Formula	Symmetry	System	Method	Remark	Result	experiment
orthorhombic PbLaLiP2	#47	-	DFT (PBE)	-	DOS within ~0.2 eV of E_F 0.297 states/eV per atom	-
monoclinic WZr2HfC4	#8	+0.5% uniaxial strain parallel to [001]	DFT (PBEsol)	-	V/N 12 Å³/atom	-
4H-ZnS	P63mc	-1.6% biaxial strain in the (0001) plane	HSE06@PBE	-	theoretical smallest direct gap 3.458 eV	unstrained ZnS (4H, P63mc): band gap 3.85 eV
MgZnO2	P-4m2	+1.2% biaxial strain in the (100) plane	rigid-ion Morse (force field)	without LO-TO splitting	highest optical phonon frequency at Γ 598 cm⁻¹	-
GaSbTe3	Cc	-	DFT (PBE)	-	V/N 36 Å³/atom	-
trigonal IrRu6	#164	-	SevenNet-l3i5 (machine-learned potential)	-	V/N 14 Å³/atom	-
Al4PAs3	Amm2	-	DFT-LDA	-	theoretical E_gap 1.4 eV	-
fluorite-type SiO2	-	-	HSE06@PBE	-	theoretical E_gap 3.2 eV	SiO2 (amorphous, fused silica): band gap 9.0 eV (298 K)